Relaxed structures from a DFT study of the aqueous cleavage of the Ge-Si bond of Ge(SiH3)3-SiH3 (a cluster model of SiGe) by OH⁻ with N(CH3)4⁺; 3 further explicit waters, its parts already together

They can include metastable forms and fragments. Learned potentials proposed many of the starting structures.

The reactants' complex (4 C, 1 Ge, 31 H, 1 N, 4 O and 4 Si atoms, singlet), relaxed in B3LYP-D4 in a continuum of water:
45
pbc="F F F"
Si 2.06 0.231 2.546
Ge -0.193 0.752 3.155
Si -0.275 1.027 5.532
Si -0.864 2.824 2.16
Si -1.702 -1.012 2.592
O 1.484 -1.954 -4.333
C -2.227 1.218 -1.355
N -1.134 0.435 -2.017
C -1.542 -1.004 -2.116
C -0.888 0.98 -3.392
C 0.121 0.546 -1.205
O 2.444 -2.372 -1.945
O 0.945 -2.766 0.163
O 3.785 -0.166 -1.568
H 2.429 -1.129 3.017
H 2.983 1.214 3.173
H 2.237 0.295 1.074
H -1.648 1.395 5.966
H 0.114 -0.232 6.22
H 0.658 2.104 5.957
H -0.457 3.954 3.038
H -2.341 2.865 1.997
H -0.233 3.012 0.831
H -1.665 -1.321 1.141
H -3.088 -0.616 2.954
H -1.348 -2.243 3.347
H 1.839 -2.14 -3.396
H -1.914 2.267 -1.291
H -2.391 0.808 -0.352
H -3.137 1.126 -1.96
H -0.728 -1.565 -2.588
H -2.454 -1.066 -2.722
H -1.729 -1.382 -1.105
H -1.814 0.892 -3.972
H -0.087 0.395 -3.857
H -0.591 2.032 -3.3
H 0.409 1.602 -1.151
H 0.906 -0.043 -1.69
H -0.08 0.158 -0.201
H 0.594 -2.334 -4.343
H 3.059 -3.118 -1.99
H 0.177 -2.188 0.052
H 1.516 -2.605 -0.663
H 3.501 0.16 -0.702
H 3.271 -1.036 -1.697

The products' complex (4 C, 1 Ge, 31 H, 1 N, 4 O and 4 Si atoms, singlet), relaxed in B3LYP-D4 in a continuum of water:
45
pbc="F F F"
Si 0.795 0.954 -2.471
Ge -0.567 -1.003 -2.129
Si -0.729 -2.158 -4.242
Si -2.8 -0.425 -1.435
Si -1.263 4.032 -0.826
O -1.317 -2.93 1.023
C -0.452 0.587 1.676
N 0.697 0.81 2.611
C 1.176 -0.512 3.131
C 0.252 1.669 3.755
C 1.812 1.494 1.877
O 2.643 -1.448 -0.271
O 0.197 -2.075 -0.92
O 0.792 -4.466 -1.806
H 0.171 1.835 -3.496
H 0.971 1.747 -1.228
H 2.145 0.565 -2.963
H -1.552 -3.392 -4.121
H 0.616 -2.549 -4.746
H -1.364 -1.282 -5.265
H -2.827 0.211 -0.092
H -3.654 -1.644 -1.383
H -3.413 0.519 -2.409
H -0.423 4.558 -1.929
H -2.374 4.979 -0.556
H -1.823 2.715 -1.213
H -0.736 -2.564 0.277
H -0.781 1.557 1.289
H -0.113 -0.056 0.857
H -1.263 0.102 2.23
H 0.347 -0.997 3.659
H 1.498 -1.123 2.281
H 2.014 -0.334 3.816
H -0.097 2.628 3.354
H 1.104 1.823 4.427
H -0.562 1.155 4.28
H 2.122 0.853 1.044
H 2.644 1.649 2.574
H 1.441 2.455 1.502
H 3.147 -1.507 -1.095
H 1.692 -1.681 -0.534
H -1.509 -2.168 1.586
H -0.44 3.879 0.398
H 0.565 -3.544 -1.456
H 1.214 -4.917 -1.061

An intermediate (4 C, 1 Ge, 31 H, 1 N, 4 O and 4 Si atoms, singlet), relaxed in B3LYP-D4 in a continuum of water:
45
pbc="F F F"
Si -3.386 -2.588 0.49
Ge -1.281 -1.854 1.381
Si 0.589 -3.102 0.539
Si -1.289 -1.721 3.774
Si -2.068 -0.276 -2.259
O -2.622 1.667 2.166
C 1.893 -0.049 -1.463
N 2.067 1.351 -1.971
C 3.475 1.8 -1.719
C 1.114 2.265 -1.26
C 1.787 1.385 -3.444
O -1.025 -0.096 0.845
O -0.421 2.239 3.84
O 1.25 0.835 2.053
H -4.376 -1.483 0.549
H -3.261 -3.077 -0.905
H -3.884 -3.712 1.332
H 1.858 -2.491 1.014
H 0.517 -4.505 1.025
H 0.585 -3.103 -0.946
H 0.009 -1.208 4.278
H -1.508 -3.088 4.317
H -2.383 -0.835 4.246
H -1.805 0.849 -3.257
H -3.541 -0.492 -2.592
H -1.506 -1.415 -3.106
H -1.256 2.09 3.345
H 0.857 -0.358 -1.645
H 2.105 -0.057 -0.389
H 2.591 -0.704 -1.999
H 4.156 1.123 -2.247
H 3.662 1.765 -0.639
H 3.586 2.824 -2.094
H 1.339 2.236 -0.189
H 1.248 3.279 -1.656
H 0.093 1.911 -1.443
H 0.753 1.06 -3.608
H 2.487 0.708 -3.947
H 1.926 2.413 -3.8
H -1.291 -0.043 -0.135
H -2.086 1.008 1.652
H 0.245 1.764 3.295
H -3.311 1.14 2.598
H 1.63 0.036 2.447
H 0.478 0.509 1.527
